First-principles data

monoclinic hafnium oxide, C$_{\mathrm{O}}$–Nb$_{\mathrm{Hf}}$, charge +2, spin 1/2, on the O site with 3 Hf at a mean 2.08 Å, about C1 symmetry, nucleus: Nb with 6 O at 1.99 to 2.19 Å and 1 C at 2.02 Å, part of the defect, 2.02 Å from the atom with the most spin; DFT-HSE06 (remark: transition-metal guests' couplings missed their lab check; much of the isotropic part may be the PAW potential's error; the PAW potential put a test molecule's isotropic part far off; the orbital term is left out, and may be large); isotropic part of the ⁹³Nb hyperfine tensor: 13.1 MHz
SiO$_2$(101) (α-cristobalite, 4.9 single silanols/nm²), reaction O-H* + Ge(OEt)4 → O-Ge(OEt)3* + EtOH (first ligand exchange), 1.63 nm² cell; transition-state theory on HSE06-D3(BJ)//r²SCAN+rVV10 with a ωB97M-V cluster correction (remark: r2SCAN+rVV10 missed its lab check on barriers); log10(k$_f$/s⁻¹) at 100 °C starting from the adsorbed pre-reaction complex: 0.0; log10(k$_f$/s⁻¹) at 200 °C starting from the adsorbed pre-reaction complex: 2.5; log10(k$_f$/s⁻¹) at 300 °C starting from the adsorbed pre-reaction complex: 4.2; log10(k$_f$/s⁻¹) at 400 °C starting from the adsorbed pre-reaction complex: 5.4
polar o-phase (Pca21) HfO$_2$ (111) layer between two grounded Ag (111) contacts, 6 cation planes thick, fcc Ag strained to fit the film, abrupt single-domain model, polarization counted from cubic fluorite; r²SCAN+rVV10 (remark: the same calculation in HSE06 missed its lab check; the electrode is strained by up to 7.0%; an electrode reconstructed); electron Schottky barrier height with polarization pointing away from the interface: 1.90 eV; n-type SBH (polarization into the interface): 1.32 eV; depth of the valence-band maximum below the electrode Fermi level (P away from the interface): 3.04 eV; depth of the valence-band maximum below the electrode Fermi level (P toward the interface): 3.62 eV
interstitial H near the SiO$_2$/Si$_{0.75}$Ge$_{0.25}$(001) interface, with the Si$_{0.75}$Ge$_{0.25}$ strained to Si, 1.0 Å into the amorphous SiO2 from interface 2, bonded to 1 O at charge +1, bonded to 1 Si at charge -1; DFT-HSE06 (remark: one site in one model; shallow levels aren't counted); charge state with minimum formation energy at the Si$_{0.75}$Ge$_{0.25}$ VBM: 1 e; equilibrium charge state with E$_F$ at the conduction band edge of Si$_{0.75}$Ge$_{0.25}$: -1 e
ruthenium monosilicide in #221, vacancy-mediated migration of Zn, on Si's site, paired with a vacancy of Si; RPBE on r²SCAN geometries (remark: not checked against measurements; may not be converged with the cell's size); solute–vacancy binding energy (positive = attractive): -0.19 eV
the gas-phase dissociation Rh(acac) → Rh + acac, acac: acetylacetonato; CCSD(T)//ωB97X-D3(BJ) (remark: not checked against measurements; a ground state's spin is unsure; an atom's spin-orbit lowering may be too small); bond strength (BDE, 0 K): 3.35 eV
an adatom of H on free-standing monolayer WSe2 (2H) under 2% biaxial compression; r²SCAN+rVV10 (remark: the same atoms are lower as another defect; such values missed their lab check); E(+/0) - E$_{VBM}$: 0.62 eV; E$_{CBM}$ - E(+/0): 1.14 eV; CTL (+1/0) w.r.t. vacuum: -4.64 eV; E(0/−) - E$_{VBM}$: 1.46 eV; E$_{CBM}$ - E(0/−): 0.31 eV; CTL (0/-1) w.r.t. vacuum: -3.81 eV
Si-terminated IrSi(011) (axes b < a < c) with 5.1 F per nm² preadsorbed plus adsorbed atomic I, 1.57 nm² cell; r²SCAN+rVV10//rev-vdW-DF2 (remark: the same calculation in rev-vdW-DF2 missed its lab check on clean surfaces); adsorption energy (negative values indicate binding): -2.57 eV; change in adsorption energy relative to the clean surface (positive = weaker binding): 0.10 eV
amorphous In-Ga oxide (In:Ga = 2:1), O atom (bonded to 4 In; 3.75 Å from the defect) at two interstitial H from a split H2 (charge 0; as one H on metal and a hydroxyl; the metals nearest to either H are In at 1.7 Å, Ga at 2.5 Å, In at 2.7 Å, In at 2.8 Å and In at 3.0 Å); DFT-r2SCAN (remark: not checked against measurements; a learned potential made the glass; with the core hole its sign may differ); O 1s XPS binding energy shift (initial-state approximation) referenced to the mean of all O sites in the defect-free film: 0.29 eV; ΔE$_B$(O 1s, initial state) with respect to the same site in the defect-free cell: -0.07 eV
NH$_2$* on O-precovered Ru(0001), 13.8 O nm⁻², 1.02 nm² cell; rev-vdW-DF2 (remark: the layer rearranges into a higher form than its reference, and a lower one may exist); nearest-neighbour N_ads–Ru_surf distance: 2.05 angstrom; N-H bond length of the adsorbed species: 1.03 angstrom
a Ga vacancy with added 3 H near the interface of Al2O3 on As-terminated In0.5Ga0.5As(001), 5.4 Å into the In0.5Ga0.5As from interface 1, the upper As-terminated (001) face of In0.5Ga0.5As against Al2O3; DFT-HSE06 (remark: one site in one model; the defect moves or rebonds away from this site; not checked against measurements); passivation energy ΔE$_{pass}$ w.r.t. molecular H$_2$ at E$_F$ − E$_{VBM}$ = E$_g$/2 in In$_{0.5}$Ga$_{0.5}$As (< 0 if exothermic): -0.99 eV
hydroxylated anatase TiO$_2$ (001) facet with 4.7 singly coordinated OH groups per nm², N atom (bonded to 2 C and Hf, and to Ti of the surface) of intact adsorbed HfCp(NMe2)3, coverage 0.78 per nm²; PBEsol ΔSCF on r²SCAN+rVV10 geometries (remark: not checked against measurements; the real surface's full reconstruction is left out; at best metastable, as a reacted form is lower); core-level N 1s binding-energy shift relative to N bonded to 2 C and Hf in gaseous HfCp(NMe2)3, a mean over 3 such atoms: 0.82 eV
amorphous Ga-Zn-O with Ga:Zn = 5:1, Ga atom (bonded to 4 O; 3.88 Å from the defect) at an O vacancy (charge +2; the missing O was bonded to 3 Ga; nearest metals Ga at 2.2 Å, Ga at 2.4 Å, Ga at 2.5 Å, Ga at 2.5 Å and Ga at 2.8 Å); HSE06 on r²SCAN geometries (remark: such values missed their lab check; a learned potential made the glass; includes a lasting rearrangement of the glass); gallium-71 quadrupolar coupling C_Q: -25.8 MHz
rhombohedral lanthanum aluminate in #167, Mg$_{\mathrm{Al}}$–N$_{\mathrm{O}}$, in its lowest form at each charge; DD-r²SCAN (remark: rough, as the host's stress is far from linear; not checked against measurements); relaxation volume ΔV$_{rel}$ of the +3 charge state, Fermi energy at the valence band edge: 18.2 Å^3; relaxation volume for q = +3, E$_F$ at the CBM: 14.2 Å^3
short-circuited Ru(0001)/ZrO$_2$(111)/Ru(0001) capacitor with a polar Pca2_1 film, 6 cation planes thick, hcp Ru strained to fit the film, abrupt single-domain model, polarization counted from cubic fluorite, with 1/2 F added for each outermost cation at its top interface, polarized toward the top interface; TASK on r²SCAN+rVV10 geometries (remark: the same calculation in HSE06 missed its lab check; rough, as the potential in the film isn't linear; the film became distorted at an interface); electron Schottky barrier height with polarization pointing away from the interface: 2.09 eV; n-type SBH (polarization into the interface): 2.33 eV; depth of the valence-band maximum below the electrode Fermi level (P away from the interface): 3.09 eV; depth of the valence-band maximum below the electrode Fermi level (P toward the interface): 2.85 eV
amorphous In-Ga-O with In:Ga = 1:2, In atom (bonded to 6 O; to 5 O without the defect; 3.23 Å from the defect) at an O vacancy (charge +2; the missing O was bonded to 3 Ga; nearest metals Ga at 2.0 Å, Ga at 2.1 Å, Ga at 2.2 Å, In at 3.2 Å and Ga at 3.7 Å); DFT-r2SCAN (remark: such values missed their lab check, which had only other elements; a learned potential made the glass; includes a lasting rearrangement of the glass; the sign means little, as η is near 1); ¹¹⁵In C_Q: -302 MHz; EFG asymmetry parameter η: 0.97